Simulation summary

According to LDA, Ag4Bi2Sb2TeSe7 (P2/m) (far pair) has a calculated electronic gap between occupied and empty levels of 0.000 eV.